First-principles data

| compound | symmetry | theory | remark | calculated E_gap [eV] |
|---|---|---|---|---|
| Cl3Re6Se8Tl | P-1 | HSE06 | - | 2.12 |
| HoFeC2 | Amm2 | r2SCAN | 4f levels left out | 0.00 |